First-principles data

InGaZnO4 in the amorphous phase, Zn atom (bonded to 4 O at 1.91 to 2.03 Å), pristine, quenched model 3 by LAK on r2SCAN geometries (remark: such values missed their lab check; a learned potential made the glass) → nuclear quadrupole coupling constant C_Q of ⁶⁷Zn 17.4 MHz